DFT results

Calculations on H2/Al3Ta(110) (Al termination, N(CH3)2 precoverage 3.6 nm⁻²) (1.4 nm² cell) with rev-vdW-DF2 yield a H–H bond length in the adsorbate of 0.75 Å.